DFT results

BeHgZn2Te4 (I-4), substitutional cadmium impurity at the zinc site (site 2 of 2), 1 out of 10 by r²SCAN -> substitution energy E$_{sub}$ -0.02 eV
trigonal WNb$_{5}$C$_{3}$ (P3m1), W-site Cr, 1 in every 4 substituted by r²SCAN -> length of lattice vector a 3.113 Å, unit cell dimension c 14.71 Å, mean dopant–neighbour distance over the 3 closest atoms 2.043 Å, relative change in volume per atom -0.655 %
wurtzite InSb (P63mc), Cd substituting for In, 6.25% Cd by HSE -> calculated maximum gap around the Fermi energy 0.338 eV, calculated gap between the highest occupied and lowest unoccupied levels 0.000 eV; vs experimental value: undoped InSb (zincblende, F-43m): band gap = 0.18 eV (298 K)
monoclinic Tl$_{2}$TeCl$_{2}$Br$_{4}$ (C2/m), (0 0 1) facet, t$_{film}$ = 12.1 Å by HSE -> surface energy γ 0.04 J m⁻²
H4NI (P4/nmm) by r2SCAN+SOC -> electron effective mass 0.31 m₀
tetragonal YCa$_{4}$Se$_{5}$ (I4/m) by GGA-PBEsol -> enthalpy of formation -2.00 eV atom⁻¹
monoclinic VZr$_{2}$Te$_{6}$ (C2/m) by r2SCAN+D3(BJ) -> net spin moment 0.19 μB/atom
CdZn2SeTe2 (C222), neutral Li interstitial, 24-atom cell, from the pure elements by GGA-PBEsol -> E$_{f}$ -0.33 eV
rhombohedral Zn$_{2}$CsBO$_{3}$Cl$_{2}$ (R32), neutral interstitial B, simulation box of 36 atoms by HSE -> calculated maximum gap around the Fermi energy 2.477 eV, calculated gap between the highest occupied and lowest unoccupied levels 2.014 eV, net spin magnetic moment per cell 1 μB, highest spin moment of any atom 0.108 μB
α-Cr, (3 1 1) facet, t$_{film}$ = 3.8 Å by MS1 (remark: doubtful: it includes the strain energy of another functional's geometry) -> surface energy γ 2.99 J m⁻²; vs experimental value: Cr (Im-3m): mean surface energy = 2.3 J/m² (at the melting point)
rhombohedral Al$_{8}$Pt$_{6}$Si (R$\bar{3}$) by r²SCAN -> density 9.901 g/cm³, mean nearest-neighbour distance 2.511 Å, length of lattice vector a 7.252 Å, unit cell dimension c 15.63 Å, average nearest-neighbor distance around Al (CN = 11) 2.792 Å
Li2O (P42/mnm), N substituting for O, 1 in 8 by r²SCAN -> substitution energy E$_{sub}$ 5.66 eV
orthorhombic Pd$_{5}$Rh (Cmmm) by SG4 -> calculated band gap 0.00 eV
A15 PtV$_{3}$ by AM05 (remark: doubtful: it includes the strain energy of another functional's geometry) -> enthalpy of formation -0.44 eV atom⁻¹
monoclinic Na$_{3}$BS$_{3}$ (C2/c), neutral F at an interstitial site, 28-atom cell, chemical potentials of the pure elements by r2SCAN+rVV10 -> E$_{f}$ -1.76 eV
hexagonal Ni$_{6}$ScGe$_{4}$ (P$\bar{6}$m2), Ge-site Ga (9-fold site), 1 in every 12 substituted by r²SCAN -> length of lattice vector a 6.748 Å, unit cell dimension c 3.638 Å, mean dopant–neighbour distance over the 9 closest atoms 2.389 Å, relative change in volume per atom -0.001 %
Zr2MoRh (P4/mmm), Nb substituting for Mo, 1 in 8 by r2SCAN+SOC (remark: doubtful: it includes the strain energy of another functional's geometry) -> substitution energy E$_{sub}$ 0.24 eV
orthorhombic Al$_{6}$As$_{5}$Sb (C222), neutral antisite As on the Al sublattice (next to 3 As and 1 Sb), 24-atom cell, chemical potentials of the pure elements by PET-OMat-S (machine-learned potential) -> E$_{f}$ 1.77 eV
tetragonal AuPdPt$_{4}$ (P4/mmm), neutral vacancy on the Au sublattice, 24-atom cell, chemical potentials of the pure elements by PET-MAD-S 1.6 (machine-learned potential) -> E$_{f}$ 0.82 eV
TiMo6Co (C2/m), neutral Co-on-Mo antisite (next to 2 Co, 10 Mo and 2 Ti), 24-atom cell by vdW-DF-C09 -> N(E) within ~0.4 eV of E$_{F}$ 1.014 states/eV per atom, degree of spin polarisation around E$_{F}$ -7.37 %, net spin magnetic moment per cell 5.867 μB, highest spin moment of any atom 1.300 μB
rhombohedral NiSr$_{4}$O$_{6}$ (R$\bar{3}$c), neutral vacancy on the Sr sublattice (6-fold site), 44-atom cell, chemical potentials of the pure elements by r2SCAN+rVV10 -> E$_{f}$ 7.91 eV
trigonal CaBaLi$_{2}$P$_{2}$ (P$\bar{3}$m1) by PET-MAD-S 1.6+D3(BJ) (machine-learned potential) -> Hill shear modulus 33.81 GPa, VRH Young's modulus 82.16 GPa, single-crystal elastic constant C11 102.4 GPa, single-crystal elastic constant C12 16.68 GPa, single-crystal elastic constant C13 33.93 GPa, single-crystal elastic constant C33 62.98 GPa
cubic ZnAu$_{2}$Mn (Fm$\bar{3}$m) by PBEsol+DMFT -> maximum dynamically screened moment of a d shell in the paramagnetic state 3.658 μB, max. d-shell μ$_{inst}$ 3.761 μB
tetragonal Zn$_{9}$PdRh$_{2}$ (P4/mmm) by HSE -> N(E) within ~0.4 eV of E$_{F}$ 0.313 states/eV per atom